DFT results

PET-OMat-S (machine-learned potential) run on In6As5Sb (P3m1) finished: bulk elastic modulus = 45 GPa
PET-MAD-S 1.6 (machine-learned potential) run on ordered Zr0.5Ti0.5Si (Pmn21) finished: bulk elastic modulus = 132 GPa
PET-OMat-S (machine-learned potential) run on TlSbPBr (R3m) finished: bulk elastic modulus = 25 GPa
MACE-MPA-0 (machine-learned potential) run on Co2TiSnO6 (R3) finished: bulk elastic modulus = 164 GPa
PET-OMAD-S (machine-learned potential) run on Ta2NbC3 (I4/mmm) finished: bulk elastic modulus = 299 GPa
PET-OMat-S (machine-learned potential) run on Sn2Si3Ge5 (Cm) finished: bulk elastic modulus = 58 GPa
DFT (PBEsol) run on ordered Si0.25Ge0.75 (P-4m2) finished: bulk elastic modulus = 75 GPa
DFT (PBEsol) run on ordered SnS1.5Se0.5 (R-3m) finished: bulk elastic modulus = 40 GPa
PET-OMat-S (machine-learned potential) run on Cd2MgZnS2Se2 (Fmm2) finished: bulk elastic modulus = 52 GPa
PET-MAD-S 1.6+D3(BJ) (machine-learned potential) run on Bi2Sb2Se3Te2S (Pm) finished: bulk elastic modulus = 35 GPa
MACE-MPA-0 (machine-learned potential) run on CaFeCoAs2 (I-4m2) (remark: doubtful: it relaxed to a cell whose proportions differ from the given one's by over 8%) finished: bulk elastic modulus = 79 GPa
DFT (PBE) run on TaSiC2 (P63mc) finished: bulk elastic modulus = 199 GPa